- orthorhombic CsAsSe2 in Pbca: r²SCAN+rVV10 normalized first moment of the occupied Se 4p projected density of states about the VBM -2.13 eV
- hexagonal TlScTe2 in P63/mmc: r²SCAN+rVV10 normalized first moment of the occupied Te 5s projected density of states about the VBM -11.54 eV, number of 5p electrons per tellurium atom in filled states 4.6, normalized first moment of the occupied Te 5p projected density of states about the VBM -3.01 eV
- RbRaAsS4 in P21/m: r²SCAN+rVV10 normalized first moment of the occupied S 3p projected density of states about the VBM -1.61 eV
- orthorhombic Ca2GeTe3 in Immm: r²SCAN+rVV10 normalized first moment of the occupied Te 5p projected density of states about the VBM -1.70 eV
- monoclinic KTlZnI4 in P21/m: r²SCAN+rVV10 normalized first moment of the occupied Zn 3d projected density of states about the VBM -6.04 eV, number of 5p electrons per iodine atom in filled states 5.5, normalized first moment of the occupied I 5p projected density of states about the VBM -1.24 eV
- trigonal KLiPuCl6 in P-31c: r²SCAN+U normalized first moment of the occupied Cl 3p projected density of states about the VBM -1.36 eV
- monoclinic K2USn2S6 in C2/m: r²SCAN+rVV10 normalized first moment of the occupied Sn 5s projected density of states about the VBM -4.96 eV, number of 5p electrons per tin atom in filled states 1.6, number of 3p electrons per sulfur atom in filled states 4.6, normalized first moment of the occupied S 3p projected density of states about the VBM -2.48 eV
- monoclinic CsNaPbS2 in C2/m: r²SCAN+rVV10 normalized first moment of the occupied S 3p projected density of states about the VBM -1.41 eV
- monoclinic Rb4GaBr7 in C2: r²SCAN+rVV10 normalized first moment of the occupied Br 4p projected density of states about the VBM -1.43 eV
- monoclinic Na2YScTe4 in P2/m: r²SCAN+rVV10 normalized first moment of the occupied Te 5p projected density of states about the VBM -2.05 eV
- monoclinic Sn3Se2S2 in C2/m: r²SCAN+rVV10 normalized first moment of the occupied S 3p projected density of states about the VBM -2.92 eV
- monoclinic TlSrCuCl4 in P21/m: r²SCAN+rVV10 normalized first moment of the occupied Cl 3p projected density of states about the VBM -3.71 eV
- cubic CsUSe3 in Pm-3m: r²SCAN+rVV10 normalized first moment of the occupied Se 4p projected density of states about the VBM -2.07 eV
- tetragonal CuIn2PSe2 in I-4m2: r²SCAN+rVV10 normalized first moment of the occupied P 3p projected density of states about the VBM -3.45 eV, number of 4p electrons per selenium atom in filled states 4.6, normalized first moment of the occupied Se 4p projected density of states about the VBM -3.62 eV
- Rb3Bi3SnS8 in R-3m: r²SCAN+rVV10 normalized first moment of the occupied Sn 5s projected density of states about the VBM -7.59 eV, number of 5p electrons per tin atom in filled states 2.0, number of 3p electrons per sulfur atom in filled states 4.8, normalized first moment of the occupied S 3p projected density of states about the VBM -1.86 eV
- monoclinic HgAsS2Br in P21/m: r²SCAN+rVV10 normalized first moment of the occupied S 3p projected density of states about the VBM -2.59 eV, number of 4p electrons per bromine atom in filled states 5.5, normalized first moment of the occupied Br 4p projected density of states about the VBM -2.44 eV
- orthorhombic BaIn4Se7 in Pmn21: r²SCAN+rVV10 normalized first moment of the occupied Se 4p projected density of states about the VBM -1.98 eV
- monoclinic Na3Y2ScTe6 in C2/m: r²SCAN+rVV10 normalized first moment of the occupied Te 5p projected density of states about the VBM -1.97 eV
- CsLaTe2 in R-3m: r²SCAN+rVV10 normalized first moment of the occupied Te 5s projected density of states about the VBM -9.67 eV, number of 5p electrons per tellurium atom in filled states 4.8, normalized first moment of the occupied Te 5p projected density of states about the VBM -1.14 eV
- monoclinic Ag5Hg4P8Cl5 in C2/m: r2SCAN normalized first moment of the occupied Cl 3p projected density of states about the VBM -2.56 eV
- orthorhombic CsCu3Sc2S5 in Cmcm: r2SCAN normalized first moment of the occupied S 3p projected density of states about the VBM -3.65 eV
- monoclinic VSb2Se4 in C2/m: r²SCAN+rVV10 normalized first moment of the occupied Se 4p projected density of states about the VBM -3.64 eV
- orthorhombic Ba3GeTe4 in Pmn21: r²SCAN+rVV10 normalized first moment of the occupied Te 5s projected density of states about the VBM -9.75 eV, number of 5p electrons per tellurium atom in filled states 5.1, normalized first moment of the occupied Te 5p projected density of states about the VBM -1.24 eV
- Rb3AcSc2Te6 in C2/m: r²SCAN+rVV10 normalized first moment of the occupied Ac 5f projected density of states about the VBM -2.55 eV, number of 5s electrons per tellurium atom in filled states 1.8, normalized first moment of the occupied Te 5s projected density of states about the VBM -9.99 eV, number of 5p electrons per tellurium atom in filled states 4.8, normalized first moment of the occupied Te 5p projected density of states about the VBM -1.63 eV